crystal & case & method & remark & change from r2SCAN in the barrier to migrate 10 Å from its lowest site [eV] \\
\hline
an extra Cu atom in amorphous AlN & charge +1, mean over cells & RPA on r2SCAN's orbitals & not checked against measurements; a learned potential made the glass; a lower path may be missing; from 1 of 3 cells & -0.11 \\
an extra K atom in amorphous Ta2O5 & charge +1, mean over cells & RPA on r2SCAN's orbitals & not checked against measurements; a learned potential made the glass; a lower path may be missing; from 1 of 3 cells & 0.03 \\
an extra Li atom in hydrogenated amorphous silicon carbide (SiC:H) with 42% H & charge +1, mean over cells & RPA on r2SCAN's orbitals & not checked against measurements; the glass is a bond-switching model; from 1 of 3 cells & -0.04 \\
an extra Al atom in borosilicate glass with four B to 15 Si & charge +1, mean over cells & RPA on r2SCAN's orbitals & not checked against measurements; the glass is a bond-switching model; from 1 of 2 cells & 0.10 \\
added Ag atom in a-SiO2 & charge +1, mean over cells & RPA on r2SCAN's orbitals & not checked against measurements; a learned potential made the glass; from 1 of 4 cells & 0.05 \\
an extra Na atom in amorphous MgAl2O4 & charge +1, mean over cells & RPA on r2SCAN's orbitals & not checked against measurements; a learned potential made the glass; from 1 of 2 cells & -0.07 \\
an extra Li atom in amorphous Si2N2O & charge +1, mean over cells & RPA on r2SCAN's orbitals & not checked against measurements; a learned potential made the glass; may be too low, as a lower state was found; the guest binds to a flaw of the glass in some cells; from 1 of 3 cells & 0.00 \\
an extra K atom in amorphous Ga2O3 & charge +1, mean over cells & RPA on r2SCAN's orbitals & not checked against measurements; a learned potential made the glass; a lower path may be missing; from 1 of 2 cells & 0.09 \\
an extra Na atom in amorphous TiSi2O6 & charge +1, mean over cells & RPA on r2SCAN's orbitals & not checked against measurements; a learned potential made the glass; from 1 of 2 cells & -0.10 \\
isolated Na atom dissolved in low-density a-SiO2 & charge +1, mean over cells & RPA on r2SCAN's orbitals & not checked against measurements; the glass is a bond-switching model; from 1 of 2 cells & 0.00 \\
added Al atom in a-AlN & charge +3, mean over cells & RPA on r2SCAN's orbitals & not checked against measurements; a learned potential made the glass; a lower path may be missing; from 1 of 3 cells & 0.05 \\
added Cu atom in a-ZrO2 & charge +1, mean over cells & RPA on r2SCAN's orbitals & not checked against measurements; a learned potential made the glass; from 1 of 3 cells & 0.08 \\
added K atom in a-TiO2 & charge +1, mean over cells & RPA on r2SCAN's orbitals & not checked against measurements; a learned potential made the glass; a lower path may be missing; from 1 of 3 cells & 0.06 \\
added Al atom in a-Ta3N5 & charge +3, mean over cells & RPA on r2SCAN's orbitals & not checked against measurements; a learned potential made the glass; a lower path may be missing; from 1 of 2 cells & -0.16 \\
added Na atom in a-Na2Si2O5 & charge +1, mean over cells & RPA on r2SCAN's orbitals & not checked against measurements; a learned potential made the glass; from 1 of 2 cells & 0.05 \\
an extra Na atom in amorphous CaMgSi2O6 & charge +1, mean over cells & RPA on r2SCAN's orbitals & not checked against measurements; a learned potential made the glass; from 1 of 2 cells & -0.02 \\
an extra Na atom in amorphous silicon oxycarbide with 9% C and no H & charge +1, mean over cells & RPA on r2SCAN's orbitals & not checked against measurements; the glass is a bond-switching model; from 1 of 3 cells & 0.01 \\
added Na atom in a-Al3O3N & charge +1, mean over cells & RPA on r2SCAN's orbitals & not checked against measurements; a learned potential made the glass; a lower path may be missing; from 1 of 2 cells & 0.01 \\
added Al atom in a-Nb2O5 & charge +3, mean over cells & RPA on r2SCAN's orbitals & not checked against measurements; a learned potential made the glass; from 1 of 2 cells & -0.13 \\